TeSe$_{5}$ in P2 by r²SCAN with independent particles and optB86b-vdW's gap => electronic permittivity by independent particles 25.17, spread of the onset of absorption between polarisations 0.34 eV
CoHf2Te2 in P63/mmc by r²SCAN+rVV10 => volume 24.3 Å³ per atom